DFT results

[DFT (LDA)] zinc silicon nitride (P2_1/c): V/N = 10.6 Å3/atom
[DFT-PBEsol] Ta2Ru2IrCo3 (C2/m): density of states N(E) averaged over approximately EF ± 0.2 eV = 0.980 states/eV per atom
[MACE-MPA-0 (machine-learned potential)] Y2MgTe4 (P-6m2), ε_biax = +2% in the (0001) plane: ΔE vs. the undeformed cell = 5.936 meV per atom, mean biaxial stress (tension positive) = 1.137 GPa
[DFT-PBEsol] Al4PAs3 (R3m), ε_biax = -1.5% in the (0001) plane: lattice parameter along the a axis = 3.918 Å, c-axis lattice parameter = 39.33 Å, D_calc = 3.465 g/cm3, average nearest-neighbor distance = 2.406 Å, distance from aluminum to the closest atom in its first coordination shell = 2.370 Å, longest Al–neighbour distance in the first coordination sphere = 2.455 Å